Task: estimate the vdW-DF-cx result for tetragonal Cd4ZnS4Te [I-4] (remark: doubtful: it includes the strain energy of another functional's geometry).
Answer: formation energy from the elements -0.61 eV per atom

Q: What does r2SCAN meta-GGA give for Sr2OTe [P4/nmm]?
A: The formation energy from the elements is -2.51 eV per atom.

Task: estimate the MACE-MPA-0 (machine-learned potential) result for cubic AlCuIrTi [F-43m].
Answer: formation energy from the elements -0.65 eV per atom

Task: estimate the AM05 result for orthorhombic InZn2AgSr [Imm2].
Answer: formation energy from the elements -0.18 eV per atom